Computed values

1. hydrogenated amorphous silicon carbonitride (SiCN:H) with 39% H (modelled as Si36N22C28H54), reaction Si-N + H2 → Si-H + H-N of one molecule with one Si-N bond, at one 1.79 Å bond picked for a low transition state, with the attacked Si bonded to 1 N and 3 C, and the leaving N to 3 Si at angles of 106° and 115° to the bond, in the product: r2SCAN+rVV10 (remark: the glass is a bond-switching model) Si–N distance (attacked atom to leaving atom) 3.07 Å, distance from the molecule-derived attacking H to the attacked Si site 1.48 Å, attacking hydrogen–transferred hydrogen separation 2.05 Å, distance between the leaving-group nitrogen and the transferring hydrogen 1.02 Å
2. amorphous-phase Si4O5N2, reaction Si-N + HF → Si-F + H-N of one molecule with one Si-N bond, at one 1.73 Å bond picked as typical, with the attacked Si bonded to 2 O and 2 N, and the leaving N to 3 Si at angles of 131° and 131° to the bond, with the molecule beside it, before it reacts: r2SCAN+rVV10 (remark: a learned potential made the glass) Si–N distance (attacked atom to leaving atom) 1.72 Å, separation between the Si under attack and the incoming molecule's F 3.48 Å, r(F_mol···H_transferred) 0.96 Å, distance between the leaving-group nitrogen and the transferring hydrogen 3.63 Å
3. amorphous silicon nitride with 20 at.% incorporated H (SiN:H, simulated as Si44N62H26), reaction Si-N + H2S → Si-SH + H-N of one molecule with one Si-N bond, at one 1.79 Å bond picked for a low transition state, with the attacked Si bonded to 1 H and 3 N, and the leaving N to 1 H and 2 Si at angles of 119° and 126° to the bond, with the molecule beside it, before it reacts: r2SCAN+rVV10 (remark: the glass is a bond-switching model) Si–N distance (attacked atom to leaving atom) 1.81 Å, separation between the Si under attack and the incoming molecule's S 3.07 Å, r(S_mol···H_transferred) 1.35 Å, distance between the leaving-group nitrogen and the transferring hydrogen 3.09 Å
4. amorphous-phase Hf2Si2O5N2, reaction Si-N + NH3 → Si-NH2 + H-N of one molecule with one Si-N bond, at one 1.78 Å bond picked for a low transition state and for a low product, with the attacked Si bonded to 3 O and 1 N, and the leaving N to 3 Si at angles of 116° and 120° to the bond, at the transition state: r2SCAN+rVV10 (remark: a learned potential made the glass) Si–N distance (attacked atom to leaving atom) 2.53 Å, separation between the Si under attack and the incoming molecule's N 1.81 Å, r(N_mol···H_transferred) 1.03 Å, distance between the leaving-group nitrogen and the transferring hydrogen 2.28 Å
5. amorphous-phase Si2N2O, reaction Si-N + HBr → Si-Br + H-N of one molecule with one Si-N bond, at one 1.76 Å bond picked as typical, with the attacked Si bonded to 1 O and 3 N, and the leaving N to 3 Si at angles of 134° and 139° to the bond, in the product: r2SCAN+rVV10 (remark: a learned potential made the glass; the molecule splits at another bond first) Si–N distance (attacked atom to leaving atom) 3.17 Å, separation between the Si under attack and the incoming molecule's Br 2.25 Å, r(Br_mol···H_transferred) 2.82 Å, distance between the leaving-group nitrogen and the transferring hydrogen 1.01 Å
6. amorphous Si28B24N54C8H10 cell representing SiBCN with 8 at.% H, reaction Si-N + H2O → Si-OH + H-N of one molecule with one Si-N bond, at one 1.72 Å bond picked as typical, with the attacked Si bonded to 3 N and 1 C, and the leaving N to 1 B and 2 Si at angles of 108° and 117° to the bond, with the molecule beside it, before it reacts: r2SCAN+rVV10 (remark: the glass is a bond-switching model; other bonds change too) Si–N distance (attacked atom to leaving atom) 1.73 Å, separation between the Si under attack and the incoming molecule's O 2.78 Å, r(O_mol···H_transferred) 1.02 Å, distance between the leaving-group nitrogen and the transferring hydrogen 2.98 Å